With HSE06 ΔSCF on r2SCAN+rVV10 geometries, we obtain for a surface Hf atom (bonded to 6 O; 1.7 Å below the adsorbate-free surface's top heavy atom) beside intact adsorbed Cl2 on amine-functionalized monoclinic HfO2(001) bearing 3.8 bridging NH2 and 3.8 bridging OH groups per square nanometer (adsorption density 0.95 nm⁻²) (remark: its lab check passed, but had no case like this; the surface is metastable, as it has a lower form; at best metastable, as a reacted form is lower; a bond of the surface opens; less sure for a transition metal in a compound) a core-level Hf 4f7/2 binding-energy shift (relative to the substrate's own line) of 0.10 eV.